According to r2SCAN meta-GGA, K₂AlF₅ (space group P4/mmm) (remark: without LO-TO splitting) has a top zone-centre optical mode of 638 cm^-1.

At the HSE06 + SOC level, PtSnSe (space group Pca2₁) shows an intrinsic carrier concentration at 600 K of 7.2e+16 cm⁻³ and an intrinsic carrier concentration at 900 K of 1.6e+18 cm⁻³.

According to r2SCAN meta-GGA, BiCuS (space group P1) has a minimum Cu–S interatomic distance of 2.25 Å and a minimum Bi–S interatomic distance of 2.65 Å.

According to r2SCAN meta-GGA, BaZn2V2O8 (space group P-3) has a calculated bandgap of 4.03 eV.